Q: What does Boltzmann equation in r²SCAN give for USc2O6 in P-31m, no. 162 (temperature: 300)?
A: The isotropic average of the lattice thermal conductivity at 300 K at the r2SCAN level is 10.05 W/(m·K), the κ_lat along the lowest-conductivity axis (T = 300 K, BTE, r²SCAN) is 9.59 W/(m·K), the κL,max/κL,min at 300 K (r2SCAN, BTE) is 1.14, the average frequency-normalised phonon broadening at 300 K at the r2SCAN level is 1.9 % and the proportion of κL due to wave-like phonon tunnelling at 300 K (Boltzmann equation, r2SCAN) is 4.23 %.

Q: What does DFT (r2SCAN) give for Al3SrSi in I4mm, no. 107?
A: The formation enthalpy is -0.26 eV atom⁻¹.

Q: What does DFT (r2SCAN) give for Hf5ZrN5 in C2/m?
A: The r2SCAN electron-phonon resistivity at 300 K in the lowest-resistivity direction is 30.10 μΩ-cm.

Q: What does r²SCANh give for pyroxene-type GaBiO3 (remark: without LO-TO splitting)?
A: The maximum zone-center phonon frequency (no LO-TO splitting) is 758 1/cm.

Task: estimate the DFT (r2SCAN) result for LaMg4Tl2 in Pnnm (no spin).
Answer: volume per atom 25.2 Å³/atom

Task: estimate the DFT (r2SCAN) result for the Ta3ZrN4(100) surface in Pm-3m, no. 221.
Answer: surface energy γ 1.26 J m-2

Q: What does DFT (r2SCAN) give for Ti2PbO6 in P-31m, no. 162 (temperature: 300)?
A: The κL along the highest-κ direction at 300 K (r2SCAN, BTE) is 7.16 W/(m·K), the isotropic average of the lattice thermal conductivity tensor at 300 K without isotopic disorder (phonon Boltzmann equation, r2SCAN meta-GGA) is 6.97 W/(m·K), the 4-phonon to total scattering rate ratio for heat-carrying modes (phonon BTE, r2SCAN, 300 K) is 12.2 %, the MFP below which phonons contribute 50% of κ_lat at 300 K (r²SCAN, BTE) is 65.6 nm, the lattice thermal conductivity κa at 300 K from r2SCAN BTE calculations is 7.16 W/(m·K) and the r2SCAN lattice thermal conductivity κL in the b direction at 300 K from the phonon Boltzmann equation is 7.16 W/(m·K).

Task: estimate the isotropic Eliashberg theory in r²SCAN result for HfScN2 in R-3m, no. 166.
Answer: Tc obtained from the isotropic Eliashberg equations with the r²SCAN functional 1.3 K

Task: estimate the r²SCAN+rVV10 result for wurtz-stannite MgCu2SiS4.
Answer: theoretical density 3.47 g cm⁻³, decomposition energy (negative if stable) 8 meV atom⁻¹ and cohesive energy per atom 4.24 eV atom⁻¹
In the lab, it shows a density of 3.392 g/cm³ (orthorhombic, from X-ray cell).

Task: estimate the DFT (r2SCAN) result for BaTe3O7 in P2_1/c, no. 14.
Answer: shear modulus G 20 GPa and Young's modulus 50 GPa

Task: estimate the G₀W₀@r²SCAN (with r²SCAN's spin-orbit coupling added) result for TaInBi2O7 in Imma, no. 74.
Answer: calculated direct QP gap (G₀W₀+SOC) 3.07 eV and calculated offset of the smallest direct gap above the band gap in G0W0 with SOC 0.00 eV

Q: What does time-dependent r²SCAN give for CsCeSiSe4 in P212121?
A: The TDDFT principal electron energy-loss peak position is 18.3 eV.

Q: What does hybrid DFT (HSE06) give for MoSc3N4 in P-1, no. 2?
A: The calculated smallest direct gap is 0.52 eV, the theoretical density is 5.52 g cm⁻³ and the decomposition energy (negative if stable) is -15 meV atom⁻¹.

Task: estimate the DFT (r2SCAN) result for the (151) surface of V5B6 in Cmmm.
Answer: surface energy γ 3.48 J m-2

Q: What does r²SCAN+U, with HSE06's ε∞ give for Mo3VFeMgO14 in P1, no. 1?
A: The maximum longitudinal piezoelectric voltage coefficient is 183.5 mV m/N, the maximum thickness-extensional electromechanical coupling k_t² is 16.3 %, the largest squared coupling factor of the thickness-shear mode is 14.6 % and the maximum piezoelectric energy-harvesting FOM (e31,f)²/(ε_0ε_r) is 6.5 GPa.

Task: estimate the r²SCAN, for the best-conducting or the mean polarisation result for FeGa2Al6 in P-62m (remark: above a zero of ε1 at 1.26 eV that is too damped to count).
Answer: lowest plasmon energy (best-conducting or mean polarization) 16.36 eV